DFT results

We ran r2SCAN+rVV10//rev-vdW-DF2 on scission of Si3H8* into SiH3SiH2* and SiH3* on Si-terminated MoSi2 (112) in its tetragonal form, precovered with 1.8 C6H6 per nm² (slab cell with a surface area of 1.65 nm²) (remark: the same calculation in rev-vdW-DF2 missed its lab check on clean surfaces' barriers; an adsorbed state may be short-lived; only an estimate, as no saddle converged) and found that its reverse activation energy relative to the separately adsorbed products is 1.83 eV.